- ClF₃ adsorbed on the hydroxylated (0001) surface of wurtzite ZnO with 5.6 bridging OH per nm², coverage 0.92 per nm², intact: r2SCAN+rVV10 (remark: partly dissociated, with a bond stretched by over 18%; the slab has an unscreened polarization field; at best metastable, as a reacted form is lower in r2SCAN+rVV10; a bond of the surface opens) shortest bond from adsorbate F to surface Zn 2.04 Å, shortest bond from adsorbate Cl to surface O 1.79 Å, shortest hydrogen bond (O-H···F, from the surface's H to the acceptor) 1.80 Å, largest change in Cl-F bond length on adsorption 0.357 Å